Calculated properties

surface reaction CH3CH2I(ads) → C2H5(ads) + I(ads) on Mo(110) precovered with 2.3 ethylcyclopentadienyl groups per nm², cell cross-section 1.75 nm^2 by r²SCAN+rVV10//rev-vdW-DF2 (remark: the same calculation in rev-vdW-DF2 missed its lab check on clean surfaces' barriers; the barrier may be too high, as the path starts above the reactants' lowest state; the barrier may be too low, as DFT didn't follow the whole path) → activation barrier from the adsorbed reactant 0.28 eV, reverse activation barrier from the separately adsorbed products 2.43 eV
bare β-Si3N4(10-10), Cl atom (bonded to Hf; one of 2 alike) of intact adsorbed HfCl4, coverage 0.76 per nm² by r²SCAN ΔSCF on r²SCAN+rVV10 geometries (remark: its lab check passed, but had no case like this; partly dissociated, with a bond stretched by over 18%; at best metastable, as a reacted form is lower) → core-level Cl 2p3/2 binding energy (from the vacuum level of the adsorbate-free surface, calibrated to one measured line) 205.09 eV
monoclinic HfO2(-111) ALD starting surface with 2.3 terminal hydroxyls and 2.3 bridging hydroxyls (OH) per nm², reaction W(CO)6 → W(CO)5* + CO (neutral ligand's displacement), periodic surface cell, 1.31 nm² by r²SCAN+rVV10 (remark: not checked against measurements; a more strongly bound state lies off this path; the barrier may be largely the molecule's release from another site) → activation barrier (from the adsorbed state) 1.35 eV, overall barrier (largest rise from any state to a later one, desorption included) 1.35 eV
reaction Ti(N(CH3)2)3(Cp)* → Ti(cyclo[CCHCHCHCH])(N(CH3)2)3* + H* on Si/Ti-terminated C54-TiSi2(131) (axes a < b < c) by r²SCAN+rVV10//rev-vdW-DF2 (remark: this method puts whole depositions too far uphill; an adsorbate's ring lies on the surface, and has nearly left its metal) → reaction energy (each species adsorbed separately) -0.72 eV
bare a-InGaZnO4, reaction TiCl4 → TiCl3* + Cl* (dissociative adsorption), slab area 1.16 nm² per cell by rev-vdW-DF2//r²SCAN+rVV10 (remark: not checked against measurements; one patch of a glass that a learned potential made) → adsorption energy before reaction (negative if bound) -2.65 eV, reaction energy (from the separated reactants to the product) -2.64 eV, reaction energy (from the separated reactants to the product, at the best site found) -2.76 eV
amorphous InGaZnO_x (In/Ga/Zn molar ratio 4/1/1), O atom (bonded to 1 In, 1 Ga and 2 Zn; 3.61 Å from the defect) at interstitial H (charge +1; as a hydroxyl; nearest metals Zn at 2.4 Å, Zn at 2.5 Å, In at 2.6 Å, Ga at 2.6 Å and Ga at 2.8 Å) by HSE06 on r²SCAN geometries (remark: such values missed their lab check; a learned potential made the glass) → quadrupole coupling C_Q of ¹⁷O -3.00 MHz
pseudomorphic Si0.5Ge0.5 layer on the Si(001) substrate, Ge atom (bonded to 3 Si at 2.40 to 2.67 Å and 1 Ge at 2.52 Å; 2.1 Å from the defect's centre; 6.0 Å into the Si0.5Ge0.5 from the interface) at a Ge vacancy (charge -2; 4.9 Å into the Si0.5Ge0.5 from the interface) in a stack by HSE06 ΔSCF (remark: atoms' shifts narrowly missed their lab check; one small model of the interface) → core-level Ge 2p binding-energy shift (relative to the mean line inside the Si0.5Ge0.5 without the defect) -0.91 eV
hexagonal La2O3, complex of aluminum substituting for lanthanum and nitrogen substituting for oxygen, charge 0, spin 1/2, on the O site with 6 La at a mean 2.73 Å, about Cs symmetry, nucleus: La with 6 O at 2.39 to 2.74 Å and 1 N at 2.43 Å, 2.43 Å from the atom with the most spin by DD-PBE0 on HSE06 geometries (remark: this charge is never the stable one) → net spin on the atom (in its Voronoi cell) 0.057 electrons